Relaxed structures from a DFT study of interstitial Be at the threading mixed (a+c) dislocation in GaN (P63mc)

They can include metastable forms and reference structures, such as a clean host or a free molecule. Learned potentials proposed many of the starting structures, and made any amorphous part.

The defect in the dipole's cell (BeGa336N336, charge +2), relaxed in r2SCAN:
673
Lattice="19.2073 -19.3712 2.4399 18.9034 19.3712 -3.2153 0 0 10.3674" pbc="T T T"
N 16.952 12.001 -1.863
N 21.709 9.216 -1.781
N 20.169 11.986 -1.758
N 23.337 11.994 -1.797
N 15.473 14.858 -1.796
N 18.729 14.769 -1.652
N 21.923 14.761 -1.636
Ga 28.037 7.453 -1.506
Ga 13.679 10.157 -1.548
Ga 26.448 10.166 -1.375
N 20.633 17.534 -1.425
N 17.457 17.572 -1.427
Ga 16.893 10.117 -1.275
Ga 15.339 12.946 -1.31
Ga 24.906 7.428 -1.209
Ga 20.114 10.133 -1.152
Ga 23.297 10.16 -1.185
Ga 24.938 12.916 -1.189
Ga 26.603 4.722 -1.138
Ga 18.543 7.351 -1.146
Ga 21.751 7.391 -1.093
Ga 18.577 12.896 -1.125
Ga 21.776 12.905 -1.091
Ga 23.494 4.653 -0.951
Ga 17.164 15.693 -0.988
Ga 28.526 2.089 -0.86
Ga 20.323 4.615 -0.922
Ga 20.367 15.668 -0.933
Ga 25.419 1.915 -0.729
Ga 19.099 18.447 -0.7
Ga 35.349 0.965 -0.602
Ga 19.127 1.824 -0.633
Ga 22.277 1.868 -0.647
Ga 32.153 1.312 -0.546
Ga 27.338 -0.81 -0.369
Ga 24.201 -0.89 -0.337
N 7.084 4.641 -0.277
N 32.592 4.794 -0.34
Ga 12.848 0.536 -0.131
Ga 34.198 3.804 -0.08
N 10.358 4.574 -0.11
N 8.865 7.394 -0.061
Ga 26.202 -3.642 0.01
Ga 9.883 0.84 0.03
Ga 6.737 0.911 0.04
N 31.315 -4.392 0.139
Ga 3.576 0.917 0.056
N 10.526 10.204 0.102
Ga 29.476 -3.607 0.238
N 12.121 7.322 0.222
Ga 16.79 -3.798 0.313
Ga 5.453 3.694 0.268
Ga 8.66 3.662 0.333
N 29.57 4.766 0.302
N 13.725 4.404 0.406
N 27.984 7.461 0.434
N 13.724 10.176 0.424
Ga 7.215 6.466 0.457
Ga 11.931 3.571 0.559
Ga 10.431 6.409 0.642
N 15.328 7.283 0.59
N 26.407 10.179 0.569
Ga 31.276 -6.307 0.736
N 12.202 -4.77 0.722
Ga 31.221 4.105 0.731
N 24.89 7.416 0.737
N 16.916 10.124 0.69
N 15.376 12.968 0.657
Ga 15.398 -6.582 0.834
N 26.587 4.685 0.806
N 18.562 7.332 0.817
N 20.114 10.136 0.805
N 23.278 10.166 0.765
N 18.573 12.918 0.835
N 24.894 12.945 0.76
N 10.642 -7.437 0.881
N 17.121 4.504 0.92
Ga 29.608 6.611 0.889
N 21.755 7.377 0.861
Ga 12.084 9.197 0.87
N 21.75 12.928 0.863
N 33.475 -1.62 1.037
N 20.352 4.583 1.038
N 23.508 4.626 1
Ga 13.675 6.285 1.019
N 17.136 15.727 0.972
N 20.325 15.704 1.023
Ga 13.846 -9.261 1.077
N 28.465 1.984 1.09
Ga 28.018 9.277 1.058
Ga 13.703 12.038 1.081
N 7.55 -7.389 1.231
Ga 13.844 -4.056 1.182
N 25.416 1.879 1.233
Ga 15.28 9.168 1.191
Ga 12.275 -6.578 1.333
N 9.223 -4.666 1.262
Ga 33.123 -3.53 1.259
N 16.003 1.637 1.344
N 19.154 1.781 1.326
N 22.301 1.836 1.311
Ga 26.494 6.537 1.308
Ga 24.876 9.252 1.335
N 19.043 18.493 1.254
N 30.326 -0.733 1.368
N 35.37 1.02 1.358
Ga 28.176 3.845 1.406
Ga 16.95 6.398 1.4
Ga 18.51 9.198 1.401
Ga 21.714 9.227 1.449
Ga 16.939 11.975 1.354
Ga 23.34 11.993 1.437
Ga 15.468 14.782 1.413
Ga 10.691 -9.233 1.5
N 6.159 -4.609 1.492
N 32.131 1.449 1.495
Ga 20.183 6.452 1.541
Ga 23.361 6.486 1.51
Ga 20.16 11.975 1.468
N 11.199 -1.986 1.559
N 24.236 -0.923 1.62
N 27.373 -0.85 1.597
Ga 15.59 3.511 1.575
Ga 18.713 14.739 1.569
Ga 21.908 14.744 1.594
N 8.057 -1.851 1.68
N 14.759 -1.37 1.697
N 17.9 -1.058 1.715
N 21.078 -0.965 1.653
Ga 18.796 3.653 1.735
Ga 25.107 3.744 1.664
Ga 9.162 -6.501 1.776
Ga 10.828 -3.822 1.845
N 4.897 -1.834 1.759
Ga 35.163 -0.869 1.773
N 12.829 0.567 1.798
Ga 29.845 0.998 1.832
Ga 21.977 3.702 1.757
Ga 17.445 17.523 1.799
Ga 20.611 17.508 1.803
N 23.032 -3.714 1.937
Ga 32.125 -0.555 1.92
N 34.167 3.876 1.859
N 19.875 -3.75 2.015
N 26.235 -3.681 1.973
N 3.6 0.94 2.011
N 6.761 0.938 1.994
N 9.898 0.882 1.981
Ga 23.903 0.947 2.032
Ga 26.979 1.017 1.976
N 23.075 -14.725 2.13
Ga 7.766 -3.708 2.13
Ga 17.656 0.829 2.096
Ga 20.778 0.909 2.068
N 19.908 -14.72 2.206
N 21.625 -6.488 2.186
N 24.817 -6.463 2.168
N 29.477 -3.612 2.178
Ga 14.65 0.575 2.243
Ga 33.944 2.025 2.163
N 5.476 3.719 2.225
N 21.636 -11.98 2.277
N 24.832 -11.971 2.255
N 23.273 -9.227 2.262
N 26.487 -9.206 2.32
N 28.052 -6.422 2.321
N 16.771 -3.884 2.25
Ga 4.633 -3.693 2.252
N 8.691 3.699 2.295
N 16.798 -14.65 2.414
N 18.484 -11.964 2.444
N 20.099 -9.245 2.363
N 18.477 -6.536 2.372
Ga 19.547 -1.885 2.431
Ga 22.703 -1.846 2.373
Ga 25.856 -1.808 2.359
Ga 28.985 -1.776 2.358
Ga 12.874 -1.399 2.401
Ga 9.706 -1.003 2.382
N 7.237 6.488 2.417
Ga 19.62 -18.455 2.537
Ga 16.387 -2.036 2.527
Ga 3.356 -0.926 2.493
Ga 6.524 -0.931 2.451
N 11.965 3.597 2.517
N 16.945 -9.251 2.624
N 31.146 3.869 2.59
N 10.467 6.43 2.609
Ga 21.489 -15.684 2.734
N 31.346 -6.304 2.712
Ga 21.487 -4.624 2.684
Ga 24.657 -4.592 2.66
Ga 11.564 1.699 2.713
Ga 2.064 1.847 2.743
Ga 8.39 1.817 2.726
Ga 5.223 1.85 2.715
N 15.35 -11.926 2.767
Ga 23.235 -7.374 2.843
N 15.341 -6.56 2.772
Ga 27.898 -4.539 2.792
Be 31.346 2.319 2.774
N 29.562 6.555 2.827
N 12.119 9.197 2.842
Ga 18.358 -15.673 2.859
Ga 23.23 -12.908 2.859
Ga 21.702 -10.152 2.942
Ga 24.875 -10.131 2.914
Ga 26.433 -7.344 2.9
Ga 18.388 -4.68 2.855
Ga 7.108 4.613 2.945
Ga 32.777 4.789 2.919
Ga 20.075 -12.914 2.953
Ga 28.085 -10.12 3.039
N 13.788 -9.24 3.017
Ga 20.09 -7.407 2.951
N 13.726 -3.782 3.001
N 13.735 6.297 2.997
N 27.973 9.248 2.999
Ga 18.561 -10.153 3.125
Ga 29.676 -7.287 3.144
Ga 10.364 4.53 3.103
N 13.721 12.064 3.054
Ga 16.957 -12.87 3.197
N 12.206 -11.898 3.215
Ga 16.972 -7.43 3.236
N 33.125 -3.534 3.215
Ga 8.854 7.377 3.156
N 15.309 9.171 3.162
N 12.213 -6.528 3.272
Ga 15.317 -4.718 3.327
N 28.127 3.768 3.334
N 26.455 6.492 3.252
N 24.852 9.233 3.282
Ga 10.49 10.186 3.315
N 16.954 11.997 3.321
N 10.636 -9.209 3.441
Ga 31.394 -4.47 3.387
N 16.977 6.38 3.366
Ga 12.081 7.294 3.432
N 18.524 9.196 3.363
N 21.71 9.216 3.402
N 20.17 11.985 3.425
N 23.337 11.995 3.386
N 15.48 14.847 3.385
Ga 15.424 -10.123 3.455
N 15.535 3.519 3.516
N 20.178 6.428 3.498
N 23.338 6.45 3.46
N 18.73 14.769 3.531
N 21.923 14.762 3.548
Ga 13.848 -12.767 3.607
N 25.073 3.687 3.611
Ga 13.756 4.414 3.64
Ga 29.69 4.804 3.554
Ga 13.68 10.155 3.637
Ga 13.84 -7.437 3.671
N 9.103 -6.465 3.718
N 35.103 -0.819 3.725
N 30.298 1.421 3.743
N 18.763 3.622 3.694
N 21.944 3.658 3.712
Ga 28.039 7.465 3.678
N 10.733 -3.74 3.78
Ga 15.295 7.287 3.801
Ga 26.447 10.169 3.808
N 20.632 17.534 3.759
N 17.454 17.571 3.757
Ga 12.267 -10.095 3.875
N 32.088 -0.59 3.851
N 27.075 0.995 3.926
Ga 16.894 10.115 3.909
Ga 15.342 12.94 3.875
Ga 12.349 -4.724 3.968
N 17.615 0.788 4.045
N 20.743 0.86 4.021
N 23.893 0.899 3.987
Ga 26.611 4.728 4.044
Ga 18.544 7.35 4.038
Ga 24.908 7.43 3.976
Ga 20.114 10.132 4.032
Ga 23.298 10.16 3.999
Ga 24.938 12.917 3.995
Ga 10.707 -7.411 4.126
N 7.698 -3.66 4.076
N 33.879 2.091 4.111
Ga 17.077 4.554 4.134
Ga 21.752 7.391 4.091
Ga 18.577 12.895 4.059
Ga 21.777 12.906 4.093
N 4.579 -3.653 4.204
Ga 33.482 -1.784 4.234
N 14.613 0.546 4.175
Ga 23.5 4.654 4.234
Ga 17.165 15.692 4.197
N 22.66 -1.893 4.327
N 25.827 -1.846 4.311
N 28.977 -1.712 4.287
N 12.822 -1.328 4.336
N 9.645 -0.951 4.341
Ga 28.578 2.117 4.346
Ga 20.326 4.615 4.263
Ga 20.367 15.669 4.251
N 19.501 -1.939 4.386
N 3.297 -0.883 4.447
N 6.462 -0.884 4.406
N 19.64 -18.425 4.493
Ga 7.575 -7.385 4.471
Ga 9.253 -4.689 4.506
N 16.387 -2.114 4.477
Ga 22.281 1.87 4.542
Ga 25.427 1.928 4.48
Ga 19.096 18.448 4.484
N 21.442 -4.663 4.636
N 24.642 -4.619 4.62
Ga 35.406 0.96 4.592
Ga 15.981 1.712 4.567
Ga 19.129 1.825 4.552
N 21.503 -15.662 4.687
Ga 6.154 -4.623 4.727
Ga 30.324 -0.504 4.695
Ga 32.431 1.085 4.725
N 11.5 1.784 4.671
N 2.006 1.889 4.696
N 5.173 1.891 4.669
N 8.347 1.866 4.682
N 18.357 -15.643 4.808
N 23.238 -12.891 4.812
N 23.22 -7.387 4.797
N 18.314 -4.738 4.799
N 27.916 -4.55 4.759
Ga 11.147 -2.072 4.792
Ga 24.205 -0.89 4.847
Ga 27.338 -0.802 4.818
N 32.611 4.798 4.848
N 20.063 -12.901 4.902
N 21.686 -10.15 4.893
N 24.883 -10.123 4.871
N 20.047 -7.427 4.898
N 26.447 -7.345 4.863
Ga 8.027 -1.883 4.907
Ga 14.731 -1.286 4.934
Ga 17.878 -0.995 4.937
Ga 21.049 -0.926 4.88
N 7.085 4.642 4.906
N 28.111 -10.113 5.004
Ga 4.872 -1.856 4.988
N 16.921 -12.855 5.139
N 18.523 -10.157 5.07
N 29.717 -7.29 5.117
Ga 12.848 0.536 5.052
Ga 34.204 3.795 5.129
N 10.359 4.575 5.074
N 8.866 7.397 5.123
N 16.904 -7.461 5.178
Ga 19.86 -3.708 5.248
Ga 23.005 -3.679 5.165
Ga 26.205 -3.636 5.2
Ga 9.884 0.84 5.214
Ga 3.581 0.917 5.241
Ga 6.738 0.911 5.224
Ga 18.132 -17.503 5.264
N 15.2 -4.807 5.264
N 31.321 -4.404 5.32
N 10.526 10.21 5.286
Ga 19.977 -14.75 5.441
Ga 23.119 -14.75 5.36
N 15.368 -10.139 5.395
Ga 21.625 -6.46 5.419
Ga 24.799 -6.435 5.395
Ga 29.493 -3.608 5.433
N 12.121 7.324 5.406
N 13.782 -12.796 5.546
Ga 21.672 -11.987 5.51
Ga 24.845 -11.979 5.482
Ga 23.28 -9.215 5.492
Ga 26.475 -9.198 5.544
Ga 28.018 -6.394 5.544
Ga 16.792 -3.795 5.496
Ga 5.454 3.695 5.452
Ga 8.66 3.663 5.517
N 29.574 4.81 5.475
Ga 20.128 -9.232 5.6
N 13.767 -7.47 5.611
Ga 18.5 -6.502 5.613
N 13.725 4.405 5.59
Ga 7.216 6.468 5.641
N 27.986 7.471 5.618
N 13.724 10.18 5.609
Ga 16.901 -14.691 5.655
Ga 18.545 -11.975 5.684
Ga 11.931 3.572 5.743
N 12.208 -10.121 5.814
Ga 10.431 6.41 5.826
N 15.329 7.284 5.774
N 26.406 10.183 5.752
N 15.375 12.974 5.843
Ga 16.998 -9.248 5.867
Ga 31.278 -6.311 5.922
N 12.203 -4.766 5.906
Ga 31.218 4.136 5.935
N 24.893 7.417 5.921
N 16.916 10.126 5.875
N 23.278 10.167 5.949
N 24.894 12.946 5.943
Ga 15.432 -11.933 6.01
Ga 15.4 -6.576 6.017
N 26.6 4.689 5.985
N 18.564 7.332 6.001
N 21.758 7.376 6.045
N 20.114 10.136 5.989
N 18.573 12.919 6.018
N 21.75 12.928 6.046
N 10.643 -7.43 6.065
N 17.124 4.504 6.104
Ga 29.61 6.63 6.088
Ga 12.084 9.201 6.054
N 33.475 -1.65 6.203
N 20.358 4.582 6.222
N 23.52 4.624 6.184
Ga 13.675 6.286 6.203
Ga 28.017 9.284 6.244
N 17.137 15.729 6.157
N 20.325 15.705 6.207
Ga 13.85 -9.251 6.261
N 28.673 2.013 6.296
Ga 13.703 12.044 6.265
N 7.55 -7.386 6.414
N 9.223 -4.664 6.446
Ga 13.845 -4.051 6.366
N 25.487 1.88 6.429
Ga 15.279 9.17 6.374
N 19.043 18.493 6.437
Ga 12.281 -11.899 6.461
Ga 12.276 -6.573 6.516
Ga 33.137 -3.544 6.453
N 35.364 1.026 6.549
N 16.006 1.637 6.528
N 19.163 1.781 6.511
N 22.325 1.836 6.497
Ga 26.499 6.539 6.491
Ga 24.877 9.253 6.519
Ga 16.938 11.978 6.538
N 30.298 -0.497 6.618
N 32.266 1.326 6.577
Ga 28.193 3.843 6.577
Ga 16.951 6.398 6.584
Ga 18.51 9.199 6.585
Ga 21.715 9.227 6.633
Ga 23.34 11.993 6.62
Ga 15.465 14.794 6.6
Ga 10.691 -9.225 6.684
N 6.159 -4.608 6.675
N 11.199 -1.984 6.742
Ga 20.185 6.452 6.725
Ga 23.365 6.484 6.693
Ga 20.16 11.975 6.652
N 21.08 -0.965 6.836
N 24.239 -0.924 6.801
N 27.359 -0.85 6.76
Ga 15.594 3.511 6.76
Ga 25.126 3.741 6.85
Ga 18.713 14.74 6.753
Ga 21.907 14.745 6.777
N 4.897 -1.833 6.943
N 8.057 -1.85 6.864
N 14.759 -1.371 6.881
N 17.901 -1.058 6.899
Ga 35.153 -0.866 6.95
Ga 18.801 3.653 6.919
Ga 21.986 3.701 6.94
Ga 9.161 -6.499 6.96
Ga 10.828 -3.82 7.029
N 12.831 0.569 6.982
Ga 17.444 17.528 6.98
Ga 20.611 17.509 6.986
N 23.033 -3.711 7.121
Ga 32.108 -0.605 7.115
Ga 27.134 1.032 7.122
N 34.159 3.853 7.058
N 18.067 -17.455 7.216
N 19.876 -3.749 7.199
N 26.238 -3.67 7.16
N 3.599 0.941 7.195
N 6.76 0.939 7.178
N 9.899 0.883 7.165
Ga 23.949 0.949 7.21
Ga 30.368 1.51 7.23
N 23.077 -14.724 7.314
Ga 7.766 -3.707 7.314
Ga 17.662 0.83 7.279
Ga 20.793 0.91 7.25
N 19.911 -14.719 7.389
N 24.833 -11.969 7.439
N 23.274 -9.224 7.446
N 21.627 -6.487 7.37
N 24.819 -6.459 7.352
N 16.772 -3.883 7.433
Ga 4.633 -3.692 7.436
N 29.493 -3.547 7.355
Ga 14.652 0.575 7.426
Ga 33.884 2.011 7.388
N 5.475 3.719 7.409
N 21.637 -11.979 7.46
N 20.099 -9.245 7.546
N 26.491 -9.198 7.505
N 28.059 -6.398 7.506
Ga 25.863 -1.792 7.545
Ga 29.007 -1.669 7.487
N 8.69 3.699 7.479
N 16.797 -14.656 7.597
N 18.485 -11.965 7.628
N 18.478 -6.536 7.555
Ga 19.549 -1.884 7.615
Ga 22.706 -1.841 7.556
Ga 12.874 -1.397 7.584
Ga 9.705 -1.002 7.566
Ga 6.524 -0.931 7.634
N 7.237 6.488 7.6
Ga 19.636 -18.457 7.725
Ga 16.388 -2.036 7.71
Ga 3.355 -0.925 7.677
N 11.966 3.598 7.701
N 31.081 3.736 7.738
N 16.946 -9.251 7.809
Ga 24.662 -4.586 7.843
N 10.467 6.431 7.792
Ga 21.492 -15.683 7.919
N 31.347 -6.293 7.899
Ga 21.489 -4.622 7.868
Ga 11.565 1.699 7.897
Ga 2.061 1.847 7.928
Ga 8.389 1.818 7.909
Ga 5.222 1.85 7.899
Ga 18.363 -15.67 8.048
Ga 23.232 -12.907 8.042
N 15.352 -11.926 7.951
Ga 23.238 -7.372 8.026
N 15.343 -6.559 7.955
Ga 18.389 -4.68 8.039
Ga 27.917 -4.499 7.968
N 29.553 6.53 8.025
N 12.119 9.198 8.026
Ga 20.076 -12.913 8.137
Ga 21.703 -10.151 8.126
Ga 24.878 -10.127 8.097
Ga 20.092 -7.406 8.135
Ga 26.44 -7.331 8.082
Ga 7.107 4.613 8.129
Ga 32.688 4.688 8.091
Ga 28.086 -10.116 8.222
N 13.793 -9.237 8.2
N 13.727 -3.781 8.186
N 13.735 6.298 8.181
N 27.972 9.24 8.184
N 13.72 12.068 8.237
Ga 18.562 -10.154 8.31
Ga 29.677 -7.278 8.327
Ga 10.364 4.53 8.286
Ga 8.854 7.376 8.34
N 15.308 9.173 8.346
Ga 16.957 -12.872 8.382
N 12.215 -11.892 8.401
Ga 16.973 -7.43 8.421
N 33.126 -3.517 8.41
N 26.448 6.487 8.435
N 12.214 -6.527 8.456
Ga 15.318 -4.718 8.51
N 28.099 3.75 8.517
N 16.976 6.38 8.549
N 18.523 9.198 8.546
N 24.851 9.232 8.465
Ga 10.49 10.187 8.498
Ga 15.425 -10.124 8.641
N 10.639 -9.206 8.625
Ga 31.396 -4.45 8.57
N 23.335 6.449 8.644
Ga 12.081 7.295 8.616
N 15.534 3.519 8.699
Ga 29.702 4.742 8.711
N 20.176 6.428 8.682
Ga 13.853 -12.769 8.808
N 25.062 3.684 8.796
Ga 13.755 4.414 8.823
Ga 13.842 -7.435 8.855
N 9.103 -6.464 8.902
N 35.109 -0.815 8.903
N 18.761 3.621 8.877
N 21.938 3.657 8.894
N 10.733 -3.74 8.964
N 32.105 -0.539 9.049
Ga 15.294 7.287 8.984
Ga 12.271 -10.091 9.06
N 27.046 0.967 9.079
Ga 12.35 -4.723 9.152
N 17.613 0.786 9.228
N 20.738 0.858 9.203
N 23.881 0.892 9.164
N 30.262 1.342 9.188
Ga 10.708 -7.409 9.31
N 7.698 -3.659 9.26
N 33.819 2.086 9.346
Ga 17.075 4.554 9.317
N 4.578 -3.653 9.388
N 28.937 -1.762 9.445
Ga 33.482 -1.728 9.433
N 14.613 0.546 9.359
N 22.657 -1.895 9.511
N 25.819 -1.849 9.503
N 12.821 -1.328 9.52
N 9.644 -0.951 9.525
N 19.499 -1.941 9.57
N 3.297 -0.882 9.63
N 6.462 -0.884 9.59
N 19.637 -18.423 9.679
Ga 7.575 -7.383 9.656
Ga 9.253 -4.688 9.69
N 16.386 -2.116 9.661
N 21.44 -4.665 9.82
N 24.638 -4.622 9.802
Ga 30.324 -0.592 9.78
Ga 15.98 1.711 9.751
N 21.501 -15.662 9.872
Ga 6.153 -4.622 9.911
N 27.911 -4.559 9.938
N 11.5 1.784 9.854
N 1.998 1.888 9.88
N 5.17 1.891 9.853
N 8.346 1.866 9.865
N 18.352 -15.644 9.995
N 23.236 -12.892 9.996
N 23.218 -7.388 9.981
N 26.445 -7.348 10.045
N 18.311 -4.741 9.983
Ga 11.147 -2.071 9.976
N 20.06 -12.902 10.086
N 21.685 -10.151 10.076
N 24.882 -10.124 10.054
N 20.045 -7.43 10.082
Ga 8.027 -1.883 10.091
Ga 14.73 -1.286 10.118
Ga 17.876 -0.996 10.121
Ga 21.047 -0.927 10.063
N 28.112 -10.113 10.188
Ga 4.871 -1.856 10.172
N 16.916 -12.862 10.322
N 18.52 -10.161 10.254
N 29.717 -7.288 10.301
Ga 23.003 -3.681 10.347
N 16.901 -7.469 10.363
N 15.199 -4.812 10.448
Ga 19.858 -3.71 10.431
Ga 18.118 -17.505 10.453
Ga 23.117 -14.751 10.543
Ga 19.971 -14.752 10.625
N 15.36 -10.159 10.582
Ga 21.623 -6.462 10.603
Ga 24.797 -6.437 10.578
N 13.769 -12.849 10.745
Ga 21.67 -11.988 10.694
Ga 24.844 -11.979 10.665
Ga 23.278 -9.216 10.676
Ga 26.474 -9.2 10.727
Ga 28.015 -6.398 10.723
Ga 16.884 -14.698 10.84
Ga 20.125 -9.235 10.784
N 13.765 -7.478 10.795
Ga 18.497 -6.506 10.797
Ga 18.539 -11.979 10.867
N 12.205 -10.138 10.999
Ga 16.991 -9.259 11.05
Ga 15.414 -11.962 11.194
Ga 12.276 -11.923 11.642
N 18.041 -17.457 12.406
